Calculated properties

[r²SCAN+rVV10] Cs₂TiS₃ (Cmcm, no. 63): density ρ = 3.70 g/cm³, formation energy ΔEcp relative to the most competing phases = -78 meV atom⁻¹, cohesive energy Ec = 4.28 eV/atom
[a learned potential, Reuss's bound at 300 K, on a structure that the potential relaxed and DFT didn't] MoNi₂B (Cmcm, no. 63): KR (300 K, MLIP) = 259.2 GPa